Calculations on a Zn atom (bonded to 4 O; to 5 O without the defect; 2.51 Å from the defect) at an O vacancy (charge +2; the missing O was bonded to 2 In, 1 Ga and 1 Zn; nearest metals In at 2.4 Å, In at 2.5 Å, Zn at 2.5 Å, Ga at 2.9 Å and Ga at 3.4 Å) in amorphous InGaZnO4 (cooled at 3 K/ps) with DFT-r2SCAN (remark: not checked against measurements; a learned potential made the glass; without the cell's charged background, about 0.2 eV higher per unit of positive charge; with the core hole its sign may differ) yield an initial-state Zn 1s core-level shift (CLS) from the mean Zn binding energy in the defect-free film of -0.45 eV and a Zn 1s BE shift (initial state only, same atom, defective minus pristine) of -0.43 eV.